First-principles data

r2SCAN run on tetragonal MgRhGa (I4mm, No. 107) finished: mean imaginary dielectric constant ε₂ due to interband transitions at wavelengths of 800 to 2500 nm = 19
r2SCAN run on Rh3PtGa (C2/c) finished: mean imaginary dielectric constant ε₂ due to interband transitions at wavelengths of 800 to 2500 nm = 84
r2SCAN run on SrMg3Ir (P4/nmm) finished: mean imaginary dielectric constant ε₂ due to interband transitions at wavelengths of 800 to 2500 nm = 7.1
r²SCAN+rVV10 run on orthorhombic La2GaAs (Cmcm, No. 63) finished: mean imaginary dielectric constant ε₂ due to interband transitions at wavelengths of 800 to 2500 nm = 12
r2SCAN run on tetragonal SrCoRuAs2 (I-4m2, No. 119) finished: mean imaginary dielectric constant ε₂ due to interband transitions at wavelengths of 800 to 2500 nm = 20
r²SCAN+rVV10 run on monoclinic Cs3Bi2 (C2/c, No. 15) finished: mean imaginary dielectric constant ε₂ due to interband transitions at wavelengths of 800 to 2500 nm = 2.1
r2SCAN run on tetragonal YRh2IrC (P4/mmm, No. 123) finished: mean imaginary dielectric constant ε₂ due to interband transitions at wavelengths of 800 to 2500 nm = 26
r2SCAN run on monoclinic Pt4ZnSi3 (Pm, No. 6) finished: mean imaginary dielectric constant ε₂ due to interband transitions at wavelengths of 800 to 2500 nm = 12
r2SCAN run on cubic Sr2Ca6PtAg (Fm-3m, No. 225) finished: mean imaginary dielectric constant ε₂ due to interband transitions at wavelengths of 800 to 2500 nm = 24
r2SCAN run on tetragonal V2PdPt (P4/mmm, No. 123) finished: mean imaginary dielectric constant ε₂ due to interband transitions at wavelengths of 800 to 2500 nm = 43
r2SCAN run on hexagonal Rh2Zn3Sn2 (P63/mmc, No. 194) finished: mean imaginary dielectric constant ε₂ due to interband transitions at wavelengths of 800 to 2500 nm = 30
r2SCAN run on MgAu5As (P4/mmm) finished: mean imaginary dielectric constant ε₂ due to interband transitions at wavelengths of 800 to 2500 nm = 37